Simulation summary

## ScPt2Ga4 in R-3m, no. 166
GGA-PBEsol results
shear modulus: 43 GPa
Young's modulus: 118 GPa